GGA-PBEsol predicts that AlGaInCoIr2Ti3 [Pm] has a calculated band gap E_g of 0.00 eV.

r²SCAN+SOC predicts that Ti4Rh5Cu [P4/mmm] has a DOS within ~0.4 eV of E_F of 0.808 states/eV per atom.

r²SCAN gives Cu3SrGe2 [P63/mmc] a DOS within ~0.4 eV of E_F of 0.380 states/eV per atom.

LDA+SOC gives Zn6IrBa2 [P-3m1] a DOS within ~0.4 eV of E_F of 0.527 states/eV per atom.

GGA-PBEsol gives a Ru-on-Sn substitution in LiNbO3-type zinc metastannate (1-in-8 replacement) a total spin moment per cell of 2.074 μB.

r²SCAN gives MnHf5Sb2 (101) [I4/mcm] (4.9 Å slab) a work function Φ of 4.05 eV.

r²SCAN predicts that a Fe-on-Sn substitution in silver zinc tin sulfide [I-42m] (1-in-4 replacement) has a cell length a of 5.440 angstrom, a lattice parameter c of 12.11 angstrom, an average of the 4 shortest interatomic distances from the doping site of 2.265 angstrom and a relative variation of the volume per atom of -2.272 %.

PET-OMat-S (machine-learned potential) gives a Pd-on-Sn substitution in A15 triniobium tin [Pm-3n] (1-in-8 replacement) a ΔE_sub of 0.45 eV.

DFT-LDA predicts that Fe4Nb5Si4 [I4/m] has a DOS within ~0.4 eV of E_F of 0.706 states/eV per atom.

GGA-PBEsol predicts that Sn3Sr4Ge [Pmm2] has a V/N of 32.3 Å^3/atom.

MACE-MPA-0 (machine-learned potential) gives Sn2AuPd8 [Immm] a K_0 of 132 GPa.

GGA-PBEsol predicts that TiHf2Ge2 (100) [P4/mbm] (10.3 Å slab) has a specific surface energy of 2.45 J m-2.

r²SCAN+SOC gives AuMg2Ba (001) [Cmcm] (4.2 Å slab) (remark: doubtful: it includes the strain energy of another functional's geometry) a specific surface energy of 0.70 J m-2.

r²SCAN gives Rh4WMo [P-1] an average distance from W to its 12 nearest neighbors of 2.718 angstrom.

OFR2 gives a vanadium-on-Cr substitution (site 2 of 2) in chromium aluminum carbide [R3m] (1-in-14 replacement) a ΔE_sub of -0.81 eV.

WC gives Ti3Pt2NiAl3 [P-62m] a DOS within ~0.4 eV of E_F of 0.646 states/eV per atom.

r²SCAN gives a (010) film of indium bismuthide (thickness t ≈ 8 Å (ordered-cell indices)) (remark: doubtful) a work function Φ of 4.31 eV.

BEEF-vdW gives a Sb-on-S substitution (site 4 of 4) in HgCd4S4Se [P1] (1-in-16 replacement) (remark: doubtful: the moment doesn't fit the electron count, so bands are partly filled on this k-mesh) a total spin moment per cell of 0.666 μB and a largest single-site spin moment (m_max) of 0.116 μB.

PET-OMat-S (machine-learned potential) gives a neutral As-on-Ga antisite defect (site 1 of 4) in Ga3NAs2 [Pmm2] (vs. pure elements, 24 atoms/cell) a defect formation energy of 1.27 eV.

vdW-DF3-opt2 predicts that a neutral missing Sc atom in PdZrSc2 [P4/mmm] (vs. pure elements, 32 atoms/cell) (remark: doubtful: it includes the strain energy of another functional's geometry) has a defect formation energy of 2.48 eV.

optPBE-vdW predicts that Ag substituting for Cu in PdCuSn4 [Fmmm] (1 in 4) has a DOS within ~0.4 eV of E_F of 0.413 states/eV per atom.

GGA-PBEsol predicts that a Bi-on-Te substitution in MnCu4Te4 [I-42m] (1-in-16 replacement) has a DOS within ~0.4 eV of E_F of 0.449 states/eV per atom, a degree of spin polarisation around E_F of 26.60 %, a total spin moment per cell of 12.68 μB and a largest single-site spin moment (m_max) of 3.588 μB.

GGA-PBEsol gives a neutral missing Al atom (site 4 of 4) in Al9Hf2Sc [P4/mmm] (vs. pure elements, 24 atoms/cell) a defect formation energy of 1.48 eV.

SevenNet-l3i5 (machine-learned potential) gives GaYGe [P3m1] a K_0 of 73 GPa.

r²SCAN+rVV10 predicts that a Cd-on-Sc substitution in GaIn2Sc2N5 [Immm] (1-in-6 replacement) has a total spin moment per cell of 0.958 μB and a largest single-site spin moment (m_max) of 0.137 μB.

Stillinger-Weber (force field) gives Hg2ZnTe3 [I-4m2] a wavenumber of the lowest-lying optical phonon at the Brillouin zone centre (negative if imaginary) of 44.27 cm-1.

GGA-PBEsol gives an I-on-S substitution in Sc4PSe2S [P2/m] (1-in-4 replacement) a ΔE_sub of 3.05 eV.

GGA-PBEsol gives the (001) surface of IrGaGe2 [Cmcm] (11.7 Å film) a work function Φ of 4.46 eV.

r²SCAN gives MoHf2Si2 [P4/mbm] a DOS within ~0.4 eV of E_F of 0.324 states/eV per atom, a polycrystalline shear modulus in the Voigt-Reuss-Hill approximation of 118.7 GPa, an E_Hill of 292.7 GPa, an elastic constant C11 of 327.4 GPa, an elastic constant C12 of 137.5 GPa and an elastic constant C13 of 111.6 GPa.

r²SCAN+D3(BJ)-ATM predicts that a N-on-Se substitution (site 4 of 5) in a sheet of Pt4S3Se5 (N doping level: 6.67%) (remark: doubtful) has a work function Φ of 5.36 eV.

HSE gives neutral H at an interstitial site in RhIr3La2Ge4 [P-4m2] (vs. pure elements, 30 atoms/cell) (remark: doubtful: it includes the strain energy of another functional's geometry) a defect formation energy of 0.32 eV.

SevenNet-0 (machine-learned potential) predicts that Co3CuAl3 [R3m] has a polycrystalline shear modulus in the Voigt-Reuss-Hill approximation of 43.21 GPa, an E_Hill of 118.3 GPa, an elastic constant C11 of 205.2 GPa, an elastic constant C12 of 123.7 GPa, an elastic constant C13 of 109.9 GPa and an elastic constant C33 of 268.3 GPa.